First-principles data

1. CaLi4AsP (P2/m): HSE06 (remark: doubtful: it includes the strain energy of another functional's geometry) mixing energy relative to CaLi₄P₂ and CaLi₄As₂ in the R3̄m structure 2.605 meV atom⁻¹